Calculated properties

N_O-F complex near the a-SiO₂/a-InGaZnO₄ interface (6.5 Å from interface 1 on the amorphous InGaZnO₄ side) was studied in HSE06 (remark: one site in one model; its depth differs with its charge; this method missed its lab check), where its 14N isotropic hyperfine interaction at the main spin-bearing atom, charge state -1 equals 28.8 MHz. Within r2SCAN, the B_Ge–Oᵢ complex in zincblende SiGe (an ordered alloy, charge -1, Cs symmetry, local vibrational mode: the 10th highest of 11, in a phonon gap) (remark: its lab check passed, but had no case like this) is found to have a Δω_harm (¹⁶O → ¹⁸O at the defect O) of -0.4 cm⁻¹, a Δω_harm (¹¹B→¹⁰B at defect B) of 1.5 cm⁻¹ and a ²⁸Si→³⁰Si isotope shift of the harmonic frequency for one Si atom 2.11 Å from the defect's B of -2.7 cm⁻¹. An O atom (bonded to 1 Ga and 2 Zn; 3.00 Å from the defect) at interstitial H (charge -1; as a hydroxyl; nearest metals Ga at 2.5 Å, Zn at 2.5 Å, Zn at 2.5 Å, Ga at 3.0 Å and Ga at 3.0 Å) in amorphous Ga-Zn oxide (Ga:Zn = 2:1) was studied in r2SCAN (remark: such values missed their lab check; a learned potential made the glass; metals trap two of the electrons; includes a lasting rearrangement of the glass), where its C_Q(¹⁷O) equals -4.37 MHz and its quadrupolar asymmetry equals 0.84. Within r2SCAN, N on O's site in HfO2 [Pca21] (on the O site with 3 Hf neighbours at a mean 2.10 Å, net spin 0 μB at charge +3 and 1 μB at charge +2) (remark: it has rearranged away from the named sites; one vibration describes it poorly; from an extrapolated curve; such values missed their lab check) is found to have a S (q = +3, from the q = +2 geometry) of 26. The reaction Si-C + HCl → Si-Cl + H-C of one molecule with one Si-C bond in Si₄₀C₄₄H₆₀ model of a-SiC:H at 42 at% H (at one 1.88 Å bond picked for a low transition state, with the attacked Si bonded to 3 C and 1 Si, and the leaving C to 2 H and 2 Si at angles of 111°, 111° and 112° to the bond, at the transition state) was studied in r2SCAN+rVV10 (remark: the glass is a bond-switching model), where its Bader charge on Si at the site of attack equals 1.80 e, its net atomic charge of the leaving C from Bader analysis equals -1.11 e, its partial charge (Bader) on the molecule's Cl equals -0.71 e and its transferred-H Bader charge equals 0.18 e. lattice diffusion of Ni in Rh was studied in r2SCAN (remark: this method missed its lab check), where its E_m of the Ni–vacancy complex on Rh sites equals 1.63 eV. An In atom (bonded to 6 O; to 5 O without the defect; 2.77 Å from the defect) at interstitial H (charge -1; as a hydroxyl; nearest metals Zn at 2.6 Å, In at 2.6 Å, In at 2.7 Å, In at 2.8 Å and In at 2.8 Å) in amorphous oxide of In and Zn in the atomic ratio 5:1 was studied in HSE06 on r2SCAN geometries (remark: such values missed their lab check, which had only other elements; a learned potential made the glass; it may ionize in a larger cell; metals trap two of the electrons, and in HSE06 such forms are almost never as stable as charge +1; includes a lasting rearrangement of the glass), where its indium-115 quadrupolar coupling C_Q equals 217 MHz. A surface Zr atom (bonded to 4 O, and to Cl of the adsorbate; 0.9 Å below the adsorbate-free surface's top heavy atom) beside reacted SiMe3Cl (split into C3H9Si (on O) and Cl (on Zr)) on clean monoclinic ZrO₂(001) surface (areal coverage of 0.93 per square nanometer) was studied in HSE06 ΔSCF on r2SCAN+rVV10 geometries (remark: its lab check passed, but had no case like this; the surface is metastable, as it has a lower form; its calibration, in a metal, may not carry over; other products may be lower; less sure for a transition metal in a compound), where its E_B(Zr 3d5/2) (adsorbate-free surface E_vac = 0, calibrated to one experimental line) equals 187.23 eV. the WO₂(OH)-NHWO₂OH + OH⁻ reaction in water (W–N cleavage, cluster model of an oxidized W nitride surface) (3 additional explicit water molecules, 1 M etchant, hydrolysis) was studied in r2SCAN-D4/SMD//B3LYP-D4 (remark: this method missed its lab check; includes the metal's uptake of water; the metal may hold too few waters; forms with a further bridge, which can be much lower, were left out), where its relative Gibbs energy of the pre-reactive complex (25 °C, separated reactants as zero) equals -123.8 kJ/mol, its ΔG‡ (W–N cleavage, 25 °C, vs. separated reactants) equals -113.7 kJ/mol and its ΔG(separated reactants → product complex) at 25 °C equals -192.2 kJ/mol. Within PBEsol, Mo2 cluster adsorbed on clean GaAs(110) (lowest-energy isomer located, incl. any surface reaction) (remark: the same calculation in r2SCAN+rVV10 missed its lab check; may include a change of the surface itself; an atom lies within the surface; it reacts with the surface, and a lower structure may well be missing) is found to have an energy per atom to break the cluster up completely into isolated adatoms on the surface of 0.68 eV. Within TASK on r2SCAN+rVV10 geometries, a shorted capacitor of polar (Pca21) Hf0.5Zr0.5O2 (111) between Ru(0001) electrodes (6 cation planes thick, ordered alloy, hcp Ru strained to fit the film, abrupt single-domain model, polarization counted from cubic fluorite, with Al in place of the metal of the electrode's first plane at its top interface, polarized away from the top interface) (remark: not checked against measurements) is found to have an out-of-plane electric field in the film (negative when opposite to the polarization) of 6.0 MV/cm. Within r2SCAN molecular dynamics, the recoil ejection of MgF from the surface of initially bare MgO(100) surface with O replaced by 2 F (2.8 per nm²) (kick along the outward normal to the group MgF as a whole with ligands that it shared with its neighbours, which has 3 Mg-F and 1 F-Mg bonds to the surface and whose Mg is outermost, 1.41 nm² cell at 0 K, one trajectory after a recoil of 15.66 eV) is found to have a maximum slab-atom displacement d_max as the MgF clears the surface of 1.23 Å. Within transition-state theory with Eckart tunneling on PBE0-D3(BJ)//ωB97X-D3(BJ), the gas-phase abstraction Ir(EtCp)(CO)2 + O → Ir(cyclo[C(CH2CH2)CHCHCHCH])(CO)2 + OH (remark: not checked against measurements) is found to have a log₁₀ of the second-order rate constant (cm³ molecule⁻¹ s⁻¹) in the infinite-pressure limit at 100 °C of -9.5, a log₁₀ of the second-order rate constant (cm³ molecule⁻¹ s⁻¹) in the infinite-pressure limit at 200 °C of -9.9, a log₁₀ of the second-order rate constant (cm³ molecule⁻¹ s⁻¹) in the infinite-pressure limit at 300 °C of -10.3 and a log₁₀ of the second-order rate constant (cm³ molecule⁻¹ s⁻¹) in the infinite-pressure limit at 400 °C of -10.5. Within harmonic transition-state theory on r2SCAN+rVV10//rev-vdW-DF2, the reaction MoH2Cp2* → MoH2(cyclo[CCHCHCHCH])(Cp)* + H* on Mo(321) precovered with 6.6 CO per nm² (in-plane cell area 1.67 nm²) (remark: the same calculation in rev-vdW-DF2 missed its lab check on clean surfaces' barriers; the barrier may be too low, as DFT didn't follow the whole path; DFT didn't follow the whole path; may be too fast, as any rise to the separated fragments isn't counted) is found to have a log10 of the reactive uptake coefficient at 300 °C, excluding site blocking by the layer of 0.0. An O atom (bonded to 1 In, 1 Ga and 1 Zn; 3.89 Å from the defect) at an O vacancy (charge +2; the missing O was bonded to 1 In, 1 Ga and 1 Zn; nearest metals In at 2.2 Å, Ga at 2.3 Å, Zn at 2.4 Å, Zn at 3.2 Å and Zn at 3.3 Å) in a-In–Ga–Zn–O with cation ratio In:Ga:Zn = 1:1:2 was studied in HSE06 on r2SCAN geometries (remark: such values missed their lab check; a learned potential made the glass), where its C_Q(¹⁷O) equals 5.45 MHz. Interstitial Ag in alpha-Al2O3 [R-3c] (net spin 2 μB at charge +3 and 1 μB at charge +2) was studied in HISS (remark: the same atoms are lower as another defect; such values missed their lab check), where its spectral width of the emission at T = 0 K (e⁻ capture, initial q = +3) equals 0.72 eV. the reaction Ta((CH3)3CN)(N(CH3)2)3(NH3)* → Ta((CH3)3CN)(N(CH3)2)3* + NH3* on N-terminated ε-TaN(10-11) was studied in harmonic transition-state theory on optB88-vdW//rev-vdW-DF2 (remark: the same calculation in rev-vdW-DF2 missed its lab check on barriers; a pose with a barely broken bond is lower), where its log10 k_fwd (s⁻¹) at 200 °C equals 10.5, its log10 k_fwd (s⁻¹) at 300 °C equals 11.0 and its log10 k_fwd (s⁻¹) at 400 °C equals 11.4. The W_Hf–Y_Zr complex in HfZrO₄ [Pc] (polar orthorhombic phase, Hf and Zr in alternate (001) planes, charge +1, atom: W with 7 O at 1.84 to 2.24 Å, part of the defect) was studied in HSE06 ΔSCF on r2SCAN geometries (remark: such values missed their lab check, which had only other elements), where its ΔE_B(W 4f) relative to W_Hf (q = +2) equals -0.20 eV. Within r2SCAN, a Ga atom (bonded to 4 O; 3.89 Å from the defect) at interstitial H (charge +1; as a hydroxyl; nearest metals Zn at 2.4 Å, Zn at 2.5 Å, Zn at 2.5 Å, Zn at 2.7 Å and In at 3.2 Å) in a-In–Ga–Zn–O with cation ratio In:Ga:Zn = 1:1:4 (remark: such values missed their lab check; a learned potential made the glass) is found to have a quadrupole interaction constant C_Q of the ⁷¹Ga nucleus of 2.7 MHz and a quadrupolar asymmetry of 0.52. A neutral Se atom on P's site in unpassivated clean InP(110) surface (A = 1.47 nm² per surface cell) was studied in rev-vdW-DF2//r2SCAN+rVV10 (remark: r2SCAN+rVV10 missed its lab check), where its total-energy difference E_surface layer − E_6th layer equals -0.86 eV, its E(layer 2) − E(layer 6) equals -0.34 eV, its segregation energy, 6th atomic layer → 3rd atomic layer (negative = favourable) equals -0.19 eV and its segregation energy from layer 6 to layer 4, negative if favorable equals -0.09 eV. aqueous-phase [Y(C₂H₄NO₂)₂(H₂O)₄]+ (dodecahedral, singlet, ligand bound by 2 amine N and 2 carboxyl O; ligand, in any protonation state: glycinate) was studied in ωB97M-V/SMD//B3LYP-D4 with 12 explicit outer waters, where its total intrinsic atomic orbital (IAO) charge on the outer waters equals 0.20 e. Within r2SCAN with HSE06 band edges, Pt_Al in zincblende AlP [F-43m] (atoms exchanged with reservoirs of the pure elements) (remark: not checked against measurements) is found to have a formation energy (E_F = E_g/2) of 2.64 eV and a most stable charge state with the Fermi level at midgap of 0.00 e. Within PBEsol on HSE06 geometries, the Cd_Ga–Mn_Ga complex in wurtzite GaN [P6₃mc] (charge 0, spin 3/2, about Cs symmetry, nucleus: Ga with 4 N at 1.93 to 2.00 Å, 3.17 Å from the atom with the most spin) is found to have a nuclear quadrupole coupling constant (NQCC) of gallium-69 of 16.1 MHz and an atomic spin population (Voronoi partitioning) of 0.006 electrons. Within HSE06, Pb_Al in InAlP₂ [P-4m2] (atoms exchanged with reservoirs of the pure elements) (remark: not checked against measurements) is found to have a formation energy (E_F = E_g/2) of 2.40 eV, a most stable charge state with the Fermi level at midgap of 1 e, a defect formation energy ΔH_D,q (q = +1, E_F = E_V) of 1.26 eV, a defect formation energy ΔH_D,q (q = 0, E_F = E_V) of 2.72 eV and a defect formation energy ΔH_D,q (q = -1, E_F = E_V) of 4.52 eV. NbAl₃ [I4/mmm] (D0_22, constant P = 8 GPa, tension ∥ [001], other stress components relaxed, stress and strain relative to the hydrostatically compressed cell) was studied in PBEsol (remark: past the first instability in r2SCAN), where its true stress σ at a tensile strain of 20% equals 38.0 GPa, its true stress σ at a tensile strain of 22.5% equals 39.3 GPa, its true stress σ at a tensile strain of 25% equals 40.0 GPa, its true stress σ at a tensile strain of 27.5% equals 40.3 GPa, its true stress σ at a tensile strain of 30% equals 40.1 GPa and its true stress σ at a tensile strain of 32.5% equals 39.6 GPa. Within r2SCAN+rVV10, a Si atom (bonded to 4 Cl, and to O of the surface) of intact adsorbed SiCl4 on hydroxylated anatase TiO2(001), with 4.7 terminal OH per nm² (coverage 0.78 per nm²) (remark: the real surface's full reconstruction is left out) is found to have a min. Si-Cl bond distance of 2.04 Å, a largest bonded Si–Cl distance of 2.28 Å, a r(Si_ads–O_surf) of 1.65 Å and a z − z(top heavy atom of the adsorbate-free surface) of 0.9 Å. Within r2SCAN+rVV10, the reaction Hf(NMe2)4 → Hf(NMe2)3* + NMe2* (dissociative adsorption) on clean r-SnO₂(110) (A = 1.29 nm² per surface cell) (remark: not checked against measurements; other bonds change too; sensitive to the slab's thickness) is found to have a reaction energy relative to the separated reactants of -5.34 eV. C on N's site next to Ca on Al's site in wurtzite AlN [P63mc] (charge -1, spin 1/2, about C3v symmetry, nucleus: Al with 4 N at 1.87 to 1.89 Å, 4.16 Å from the atom with the most spin, mean of 6 alike) was studied in DD-PBE0 on HSE06 geometries (remark: the isotropic part lacks core polarization), where its isotropic component of the aluminum-27 hyperfine interaction equals 1.06 MHz and its ²⁷Al dipolar hyperfine coupling b (A_∥ = a_iso + 2b) equals 0.48 MHz. Within ωB97M-V/C-PCM//B3LYP-D4, Si-C scission of SiF₃-CH₂NH₂ by OH⁻ in water, modelling a low-k film before or after plasma exposure (extra explicit waters: 3, etchant: 1 M, mechanism: associative) (remark: this method missed its lab check; the change with temperature is unreliable) is found to have a log10 of the per-bond transition state theory rate in s⁻¹ at 80 °C in 1 M etchant of -4.2. Within HSE06 on r2SCAN geometries, an In atom (bonded to 6 O at 2.12 to 2.57 Å) in amorphous oxide of In and Ga in the atomic ratio 2:1 (defect-free, melt-quenched sample 4) (remark: such values missed their lab check, which had only other elements; a learned potential made the glass) is found to have an indium-115 quadrupolar coupling C_Q of 196 MHz. Within binary-encounter-Bethe (BEB) theory on Hartree-Fock orbitals with an ωB97M-V threshold, gaseous ZrCl(OEt) (name: chloro(ethoxo)zirconium) (remark: not checked against measurements; its ionization threshold is unsure; a ground state's spin is unsure) is found to have an electron-impact TICS at 8 eV of 0.424 Å², an electron-impact TICS at 10 eV of 1.16 Å² and an electron-impact TICS at 12 eV of 1.76 Å². Within r2SCAN, the Au_Si–Se_Si complex in diamond cubic Si (ground-state configuration in each charge state) is found to have an Ω_rel at q = 0 of 8.5 Å3, a biaxial strain coefficient of the defect formation energy ((001) plane, tensile positive), lowest value over all orientations, charge state 0 of -109 meV/%, a maximum dE_f/dε over defect orientations for biaxial tensile strain in the (001) plane, charge state 0 of -44 meV/%, a minimum ∂E_form/∂ε over orientations, uniaxial tension along [110] with lateral relaxation, charge state 0 of -73 meV/% and a strain derivative of the defect formation energy for uniaxial stress along [110] (tensile strain positive), charge state 0, maximum over defect orientations of 7 meV/%.